Calculated properties

Task: estimate the HSE06+SOC result for Ag₂HgGeTe₃S in No. 8.
Answer: undoped Seebeck coefficient α at 300 K (scattering rate ∝ DOS) -809 μV/K, undoped Seebeck coefficient α at 600 K (scattering rate ∝ DOS) -466 μV/K and undoped Seebeck coefficient α at 900 K (scattering rate ∝ DOS) -327 μV/K

Q: What does r²SCAN+SOC give for SrLaAuTe₂Se in No. 63 (remark: The undoped crystal's own electrons and holes change the coefficient by 10 μV/K or more up to 10¹⁸ per cm³ at 900 K, and the second set's often at heavier doping and lower temperature too. Those values hang on the gap, and on giving electrons and holes the same relaxation time. r2SCAN usually makes a gap too narrow. HSE06 gives these bands a gap of 1.34 eV)?
A: The undoped Seebeck coefficient α at 600 K (scattering rate ∝ DOS) is -83 μV/K and the undoped Seebeck coefficient α at 900 K (scattering rate ∝ DOS) is -99 μV/K.

Task: estimate the r²SCAN+SOC result for LiSr2Ge3 in Fmmm (remark: The undoped crystal's own electrons and holes change the coefficient by 10 μV/K or more up to 10²⁰ per cm³ at 300 K, up to 10²¹ at 600 K and up to 10²¹ at 900 K, and the second set's often at heavier doping and lower temperature too. Those values, of which some even have their sign reversed, hang on the overlap, and on giving electrons and holes the same relaxation time. r2SCAN can close a real gap. HSE06 gives these bands no gap).
Answer: undoped Seebeck coefficient α at 300 K (scattering rate ∝ DOS) 5 μV/K, undoped Seebeck coefficient α at 600 K (scattering rate ∝ DOS) 26 μV/K and undoped Seebeck coefficient α at 900 K (scattering rate ∝ DOS) 34 μV/K

Q: What does DFT-HSE06 give for HoPtSb in No. 216?
A: The undoped Seebeck coefficient α at 600 K (scattering rate ∝ DOS) is -315 μV/K and the undoped Seebeck coefficient α at 900 K (scattering rate ∝ DOS) is 4 μV/K.